First-principles data

Cs$_2$LiCuTeSe (space group P4/nmm) was studied in r2SCAN+rVV10, where its ρ equals 5.07 g/cm3, its E$_{hull}$ (compound itself excluded from the hull) equals 66 meV atom⁻¹ and its crystal binding energy relative to isolated atoms equals 3.08 eV per atom.
Within DFT-r2SCAN, the (10$\bar{1}$1) hP16-tungsten triboride surface is found to have a surface energy σ of 2.92 J m⁻².
Within DFT-r2SCAN, Mn$_3$Ir$_5$ (space group Cmmm) is found to have a mean atomic volume of 13.8 Å3/atom.
Na$_3$Ga$_2$(PO$_4$)$_3$ (space group Ia$\bar{3}$d) was studied in DFT-r2SCAN, where its rigidity modulus equals 74 GPa and its tensile modulus equals 186 GPa.
Within DFT-r2SCAN, V6CN (space group P42nm) is found to have a ρ of 5.95 g/cm3, a crystal binding energy relative to isolated atoms of 5.60 eV per atom and a DOS at the Fermi level of 0.933 per eV per atom.
Within r2SCAN+rVV10, GdAgHg$_2$Cd$_{12}$S$_{16}$ (space group I$\bar{4}$2m) (remark: the magnetic order is undecided) is found to have a highest magnetic moment on any atom of 6.97 μB, a net magnetization of 0.10 T and a magnetic energy difference ΔE = E$_{other}$ − E$_{FM}$ (lowest-energy other order) of -2 meV per magnetic atom.
Within DFT-r2SCAN, ScFeRh$_2$ (space group Fm$\bar{3}$m) is found to have a formation energy from the elements of -0.61 eV per atom.
Co$_2$NiGe$_3$ (space group C2/m) was studied in DFT-r2SCAN, where its bulk elastic modulus equals 163 GPa.
KSc6Zr2N9 (space group Cmmm) was studied in DFT-r2SCAN, where its computed minimum direct energy gap equals 0.59 eV.
Within band alignment in G0W0 (on r2SCAN's bands), the (01$\bar{1}$) Cs$_4$NbAsS$_3$ surface (space group P1) (remark: about 0.5 eV more on a face of like energy) is found to have a G₀W₀ ionisation potential (IP) of 3.71 eV and an E$_{vac}$ − E$_{CBM}$ (G_0W_0) of 0.54 eV.
ordered Ba$_{1.5}$Sr$_{0.5}$CuScO$_3$Te (space group P4mm) was studied in DFT-HSE06, where its computed minimum direct energy gap equals 2.22 eV and its computed band gap in the presence of spin-orbit coupling equals 1.99 eV.
Within r2SCAN+rVV10, CsIr4GaAl2Ge (space group P4/nmm) is found to have a ρ of 11.35 g/cm3, an E$_{hull}$ (compound itself excluded from the hull) of 21 meV atom⁻¹, a crystal binding energy relative to isolated atoms of 5.72 eV per atom and a DOS at the Fermi level of 0.26 per eV per atom.
Within DFT-r2SCAN, Ru$_3$Ge (space group P6$_3$/mmc) is found to have a rigidity modulus of 60 GPa and a tensile modulus of 166 GPa.
Within DFT-r2SCAN, ThMo$_2$O$_8$ (thorium molybdate) (space group P4/nnc) is found to have a ρ of 4.58 g/cm3, an E$_{hull}$ (compound itself excluded from the hull) of -59 meV atom⁻¹ and a crystal binding energy relative to isolated atoms of 6.34 eV per atom. Measurements on ThMo2O8 (β (orthorhombic, low-temperature), Pbca) find a density of 5.01 g/cm³.
VO$_2$F·H$_2$O (space group P2$_1$) was studied in r2SCAN+rVV10, where its magnetization M equals 0.00 μB per atom.
CsY$_3$Hf$_2$Zr$_2$N$_8$ (space group R$\bar{3}$m) was studied in r2SCAN+rVV10, where its rigidity modulus equals 107 GPa and its tensile modulus equals 266 GPa.